Simulation summary

Calculations on Pt4AgAu (C2/m) with r2SCAN yield a net magnetic moment of 0.0 μB/atom.

Calculations on Ti2O2N (P-3m1) with r2SCAN (remark: the magnetic order is undecided) yield a net magnetic moment of 0.1 μB/atom.

With DD-r2SCANH with spin-orbit coupling, we obtain for GeBr2 (Pnma) a calculated band gap of 2.5 eV.

Calculations on Ag15CuGa8B8O32 (I-4) with r2SCANh yield a net magnetic moment of 0.0 μB/atom.

With r2SCAN, we obtain for MgZn2Al6O12 (P-3m1) a formation energy of -3.0 eV/atom.

With r2SCAN, we obtain for a (10-13) slab of Nb3CuC2S2 (P3m1) a surface energy of 1.4 J/m2.

With r2SCAN, we obtain for CuZn36Se36 (P3m1) (remark: the magnetic order is undecided) a net magnetic moment of 0.0 μB/atom.

Calculations on Mg4HfSn4GeF30 (P-1) with r2SCAN yield a shear modulus of 26 GPa and a Young's modulus of 54 GPa.